Calculated properties

gas-phase dissociation GeMe3(NHtBu) → GeMe2(NHtBu) + CH3; B2GP-PLYP-D3(BJ)//ωB97X-D3(BJ) (remark: not checked against measurements); bond dissociation energy at 0 K: 3.25 eV
gas-phase dissociation SiEt(OMe)3 → SiEt(OMe)2 + OCH3; r2SCAN-D4//ωB97X-D3(BJ) (remark: not checked against measurements); bond dissociation energy at 0 K: 4.88 eV
the gas-phase dissociation Cu(allyl)2 → Cu(allyl) + allyl; r2SCAN-D4//ωB97X-D3(BJ) (remark: not checked against measurements); bond dissociation energy at 0 K: 1.80 eV
gas-phase dissociation ZnMe(SMe) → ZnMe + SMe; PBE0-D3(BJ)//ωB97X-D3(BJ) (remark: not checked against measurements); bond dissociation energy at 0 K: 3.30 eV
gas-phase bond fission of TiCl₂(OH)₂ yielding TiCl(OH)₂ + Cl; ωB97M-V//ωB97X-D3(BJ) (remark: not checked against measurements); bond dissociation energy at 0 K: 3.87 eV
gas-phase dissociation C6H6 → Ph + H, parent molecule: benzene; CCSD(T)//ωB97X-D3(BJ) (remark: not checked against measurements); bond dissociation energy at 0 K: 4.80 eV
the gas-phase dissociation SeHF → SeH + F; ωB97M-V//ωB97X-D3(BJ) (remark: not checked against measurements); bond dissociation energy at 0 K: 3.26 eV
gas-phase bond fission of PbI₂ yielding PbI + I; CCSD(T)//ωB97X-D3(BJ) (remark: not checked against measurements); bond dissociation energy at 0 K: 2.23 eV